Calculated properties

| Compound | Symmetry | Case | Functional | Remark | E$_{surf}$ [J m⁻²] |
|---|---|---|---|---|---|
| (11-20)-oriented Cu$_{2}$NiPd surface | R-3m, No. 166 | 3.9 Å thick film | EAM (force field) | - | 1.81 |
| K2CdGeSe4 | I-42m | (100) surface, 11.9 Å film | mBEEF | doubtful: it includes the strain energy of another functional's geometry | 0.22 |